Computed values

lanthanum scandium tungsten oxide LaScWO6 (#149); DFT-PBEsol; enthalpy of formation: -3.07 eV/atom